Calculated properties

1. Rh5Pt4 (space group I4/mmm), (001) surface, 3.8 Å film: PBEsol work function 5.58 eV
2. (10-10)-oriented MgLaRu surface (space group P-62m), 6.3 Å thick: HSE06 work function 2.68 eV
3. PdAg3, (100)-oriented film, ~12 Å slab cut parallel to the {0001} planes of the hexagonal parent structure: HSE06 work function 4.47 eV
4. (101)-oriented Y8Ti surface (space group I4/mmm), 8.8 Å thick: HSE06 work function 2.75 eV
5. La5ScZn4, (110) film, about 8 Å thick, with Cu for the outermost Zn: HSE06 work function 2.72 eV
6. LaGaAl3 (space group I4mm), (100) surface, 8.5 Å film: PBEsol work function 3.89 eV
7. (100)-oriented Y3Pt surface (space group Pnma), 7.0 Å thick: HSE06 (remark: doubtful) work function 2.44 eV
8. Mg2Ni3P (space group P63/mmc), (10-10) surface, 12.7 Å film: PBEsol work function 4.09 eV
9. (110)-oriented Hf2FePtSb2 surface (space group I-42d), 10.9 Å thick: PBEsol work function 4.14 eV
10. (010)-oriented Hf2TiN surface (space group Immm), 8.1 Å thick: r²SCAN+SOC work function 3.38 eV
11. (101)-oriented RhPt2 surface (space group I41/amd), 7.6 Å thick: r²SCAN+SOC work function 5.40 eV
12. Pd5Ni (space group R32), (10-10) surface, 5.4 Å film: r2SCAN work function 4.77 eV
13. (11-20)-oriented Ta2RuCoSi2 surface (space group R-3m), 7.8 Å thick: r2SCAN work function 4.48 eV
14. (100)-oriented ScCoBN surface (space group P4/nmm), 6.6 Å thick: r2SCAN work function 4.00 eV
15. (010)-oriented LaY2RhPd2Sn3 surface (space group Amm2), 19.4 Å thick: r2SCAN work function 3.23 eV
16. (101)-oriented Pt4PdZn5 surface (space group P4/mmm), 11.2 Å thick: MVS work function 4.12 eV